| crystal | symmetry | system | method | remark | result |
|---|---|---|---|---|---|
| triclinic Sb4O7 | P-1, No. 2 | - | MACE-MPA-0+D3(BJ) (machine-learned potential) | - | bulk modulus 59 GPa |
| tetragonal MgPtSi | P4/nmm, No. 129 | - | PET-OMAD-S (machine-learned potential) | - | mean atomic volume 17.3 Å^3/atom |
| triclinic SICl | P1, No. 1 | - | r2SCAN+D3(BJ) | - | calculated density 3.108 g cm⁻³; average distance from each atom to its closest neighbor 2.304 Å; length of lattice vector a 5.764 Å; cell parameter along the b axis 5.768 Å; unit cell dimension c 6.255 Å; mean distance between the S site and its first-shell neighbors 2.221 Å |
| trigonal Ga3NAs2 | P3m1, No. 156 | under 6 GPa pressure | PBEsol | - | length of lattice vector a 3.656 Å; unit cell dimension c 9.107 Å; calculated density 5.875 g cm⁻³; average distance from each atom to its closest neighbor 2.164 Å; shortest bond length from As to its first coordination sphere 2.321 Å; largest As–ligand distance in the first coordination shell 2.399 Å |
| Mg2CdO3 | P42/mmc | - | LAK | doubtful: it includes the strain energy of another functional's geometry | formation energy -2.27 eV per atom |
| orthorhombic RuC4O4 (ruthenium tetracarbonyl) | Ibam, No. 72 | - | rVV10 | without LO-TO splitting | highest phonon wavenumber at q = 0 (without LO–TO splitting) 2090 cm^-1 |
| orthorhombic BaScCuTe3 | Cmcm, No. 63 | - | PBEsol | without LO-TO splitting | highest phonon wavenumber at q = 0 (without LO–TO splitting) 215 cm^-1 |
| LiAg3ZrSe4 | P-43m | - | r2SCAN | - | length of lattice vector a 6.192 Å; calculated density 5.160 g cm⁻³; average distance from each atom to its closest neighbor 2.628 Å |